At the rev-vdW-DF2//r²SCAN+rVV10 level, the etch step (*N)3SiF + HF(g) + HF(g) → (*N)2SiF2 + *NH + HF(g) (HF breaking the Si-N back bond, with a second HF as the proton's relay) on amorphous Si3N4 with NH2 and NH surface densities of 4.3 and 4.3 nm⁻² (at the Si that starts bonded to F at 1.61, N at 1.74, N at 1.74 and N at 1.75 Å, whose 1.74 Å bond breaks, 1.16 nm² cell) (remark: not checked against measurements; a proton is already shared or passed in the adsorbed state; one patch of a glass that a learned potential made; one site of one small amorphous model; the surface is metastable, as it has a lower form) shows a pre-reaction coadsorption energy of the two molecules (negative values indicate binding) of -1.75 eV.
According to RPBE//r²SCAN+rVV10, the etch step (*O)SiF3 + HCl(g) + NH3(g) → *OH + NH3(g) + SiClF3(g) (HCl breaking the last Si-O back bond, with NH3 as the proton's relay; once the site has reacted with 1 HF) on (0001)-oriented α-quartz (SiO2) with 9.7 × 10¹⁴ geminal surface hydroxyls per cm² (1.44 nm² cell) (remark: not checked against measurements; a proton is already shared or passed in the adsorbed state) has a pre-reaction coadsorption energy of the two molecules (negative values indicate binding) of -0.62 eV.
At the rev-vdW-DF2//r²SCAN+rVV10 level, the etch step (*Ge)2(*GeH)GeH + H2O(g) + H2O(g) → (*Ge)2GeH(OH) + *GeH2 + H2O(g) (H2O breaking the Ge-Ge dimer bond, with a second H2O as the proton's relay) on Ge(100)-(2×1), with one H on each dimer atom (1.28 nm² cell) (remark: not checked against measurements) shows a pre-reaction coadsorption energy of the two molecules (negative values indicate binding) of -0.60 eV.